Pb₂Sc₄TiO₁₂ (space group P1̄, no. 2) / r2SCAN / volume 11.8 Å³ per atom
Ba₃Cu₂O₅ (space group Immm, no. 71) / r2SCAN / volume 16.2 Å³ per atom
Li₂SrRuSi (space group Cmcm, no. 63) / r2SCAN / volume 24.9 Å³ per atom
AgCuMgSiTe₄ (space group I4̄, no. 82) / r²SCAN+rVV10 / volume 29.0 Å³ per atom
PdZn₁₅Sn₁₆As₈P₂₄ (space group P1, no. 1) / r²SCANh / volume 23.3 Å³ per atom
CdZnPBr (space group Pna2₁, no. 33) / r2SCAN / volume 26.6 Å³ per atom
NaAgAl₂(CO₃)₂(OH)₄ (space group C2/m, no. 12) / r2SCAN / volume 9.9 Å³ per atom
CsWS3 (space group Immm) / r²SCAN+rVV10 / volume 30.9 Å³ per atom